Simulation summary

Task: estimate the HSE06+D3(BJ) result for C2Cl4N3As (space group Cmcm).
Answer: computed energy gap 4.23 eV

Task: estimate the rVV10 result for MgTa2S4 (space group Imm2) (at 4 GPa) (remark: doubtful: the gap is so narrow that the bands may be crossed or inverted).
Answer: computed energy gap 0.11 eV

Task: estimate the GW (G0W0 from r²SCAN) result for orthorhombic gallium oxide (Ga2O3) (space group Cmcm, no. 63) (cell parameters taken from Al2O3).
Answer: computed energy gap 5.13 eV
Experiment gives unstrained Ga2O3 (phase not stated) a band gap of 4.6 eV (probably optical gap).

Task: estimate the PBEsol+D3(BJ) result for orthorhombic BaSi2 (space group Pnma).
Answer: computed energy gap 0.78 eV
In experiments on BaSi2 (Pnma), the band gap is 1.3 eV (orthorhombic BaSi2 type, 300 K, indirect).

Q: What does M05 give for K2NaLaF6 (space group I4/m)?
A: The computed energy gap is 9.12 eV.

Q: What does HSE06 give for rhombohedral Al2CS (space group R-3m, no. 166)?
A: The computed energy gap is 0.72 eV.

Q: What does HSE06 give for β-molybdenum monoboride (under biaxial strain of +1% in the (100) plane)?
A: The computed energy gap is 0.00 eV.
In the lab, unstrained MoB (β, Cmcm) shows a band gap of 0 eV (metallic, no gap).

Task: estimate the HSE06 result for Nb2WReS8 (space group Pmm2) (on the lattice of Nb2WReSe8).
Answer: computed energy gap 0.00 eV

Q: What does WC give for PdCu2Cd2 (space group R-3m)?
A: The computed energy gap is 0.00 eV.

Q: What does PBEsol+DMFT give for Co2Pt4Ni3 (space group C2/m)?
A: The computed energy gap is 0.00 eV.

Q: What does PBEsol give for GdCuSi (space group P4/nmm)?
A: The computed energy gap is 0.00 eV.

Q: What does HSE06+D3 give for cubic C4H12Br4FeP (space group F-43m, no. 216)?
A: The computed energy gap is 3.22 eV.